Simulation summary

DFT-PBEsol gives Hf2Nb3CrN6 (P3m1) a length of lattice vector a of 3.106 angstrom, a c lattice constant of 14.99 angstrom, a ρ_calc of 10.23 g/cm³ and an average nearest-neighbor distance of 2.169 angstrom.